Calculated properties

Si5GeN8 [Pm], -1.2% uniaxial strain along [010] by GGA-PBEsol -> CBM effective mass 0.75 m0
Zr2Si3O10 [C2, no. 5] by r²SCAN -> CBM effective mass 0.94 m0
wurtzite CuCl [P63mc], -0.8% uniaxial strain along [1-100] by LDA -> CBM effective mass 0.18 m0; vs measured: unstrained CuCl (F-43m): electron mass = 0.43 m_e
ZnO [P42/mnm], +3% biaxial strain in the (001) plane by revPBE+D3(BJ) -> CBM effective mass 0.17 m0; vs measured: unstrained ZnO (hexagonal (C6v), P63mc): electron mass = 0.28 m_e (single crystal)
MoWSTe3 [P3m1, no. 156], +2% uniaxial deformation along [11-20], cell otherwise fixed by rev-vdW-DF2 -> CBM effective mass 0.57 m0
TaSbO5 [I4mm] by RPBE -> CBM effective mass 0.93 m0
MgCdTe2 [R3m], -2% biaxial strain in the (0001) plane by GGA-PBEsol -> CBM effective mass 0.11 m0
NbTaO5 [P2/m, no. 10], -2.4% (001) biaxial strain by optB88-vdW (remark: doubtful) -> CBM effective mass 0.75 m0
Zr2CaBaO6 [P4/mmm, no. 123], at the lattice parameters of SrCaZr2O6 by GGA-PBEsol -> CBM effective mass 0.48 m0
ZnKCO3F [P-6m2, no. 187], at the lattice parameters of KCdCO3F by r2SCAN+rVV10 -> CBM effective mass 0.41 m0
Hf2SnSiO8 [I-4m2] by r²SCAN -> CBM effective mass 0.58 m0
cryolite-type YNa3F6 [P21/c, no. 14] by GGA-PBEsol -> CBM effective mass 0.58 m0